BaPtAuBi2 [P21/m] | PET-OMAD-S (machine-learned potential) | lowest optical phonon at the zone centre (negative if imaginary): 28.95 cm⁻¹
Sc2Rh5GaB2 [P4/mbm], neutral Ga-on-Rh antisite (14-fold site), 40-atom cell, from the pure elements | GAM (remark: doubtful: it includes the strain energy of another functional's geometry) | formation energy: 1.92 eV
VSnS₄ [Imma, No. 74] | r2SCAN meta-GGA | calculated band gap: 0.00 eV
Sb₂Se₂Te [R3̄m, No. 166] | r²SCAN+D4 | calculated widest gap near the Fermi level: 0.632 eV | calculated gap between filled and empty levels: 0.632 eV